{"compound": "Ga2AlPAs2", "space_group": "P3m1", "method": "GW (G0W0 from PBE)", "calculated bandgap energy [eV]": 1.6}
{"compound": "InGa2Al2P5", "space_group": "Imm2", "system": "biaxial ε_∥ = -2.4%, (010) plane", "method": "HSE06", "calculated bandgap energy [eV]": 1.8}
{"compound": "MgCdS2", "space_group": "P3m1", "system": "in the MgCdSe2 lattice", "method": "HSE06@PBE", "calculated bandgap energy [eV]": 2.4}
{"compound": "KLiTa2O6", "space_group": "R32", "system": "at 2 gigapascals", "method": "r2SCAN", "calculated bandgap energy [eV]": 3.1}
{"compound": "L12 MnNi3", "system": "biaxial ε_∥ = -0.75%, (001) plane", "experimental value": "unstrained MnNi3 (ordered fcc, Pm-3m): band gap = 0 eV (metallic, no gap)", "method": "PBE", "calculated bandgap energy [eV]": 0.0}
{"compound": "Ti3GeO8", "space_group": "Cmmm", "system": "biaxial ε_∥ = +1.2%, (010) plane", "method": "optB88-vdW", "calculated bandgap energy [eV]": 1.4}
{"compound": "Sc2GaAlN4", "space_group": "P4/mmm", "method": "HSE06", "calculated bandgap energy [eV]": 1.5}
{"compound": "Co3Ni5B4", "space_group": "Amm2", "system": "at 4 gigapascals", "method": "PBE", "calculated bandgap energy [eV]": 0.0}
{"compound": "PtSSe", "system": "two-dimensional (2D) nanosheet", "method": "r2SCAN", "calculated bandgap energy [eV]": 1.7}
{"compound": "Hf2MoTiO8", "space_group": "P-4m2", "method": "PBEsol", "calculated bandgap energy [eV]": 0.0}
{"compound": "Sc3InN4", "space_group": "R-3m", "method": "WC", "calculated bandgap energy [eV]": 0.6}
{"compound": "LuYNi2In", "space_group": "Amm2", "method": "PBEsol", "calculated bandgap energy [eV]": 0.0}
{"compound": "CsCl-type AlPd", "system": "-1.6% uniaxial strain parallel to [110]", "method": "r2SCAN", "calculated bandgap energy [eV]": 0.0}
{"compound": "Pb3SiS8", "space_group": "R-3m", "method": "r2SCAN+rVV10", "remark": "doubtful: so small a gap may close between the k-points", "calculated bandgap energy [eV]": 0.1}
{"compound": "InAl2BP4", "space_group": "P3m1", "method": "HSE06@PBE", "calculated bandgap energy [eV]": 0.9}
{"compound": "cubic perovskite sodium tantalate", "experimental value": "NaTaO3 (perovskite, Pnma): band gap = 3.96 eV", "method": "PBEsol", "calculated bandgap energy [eV]": 2.3}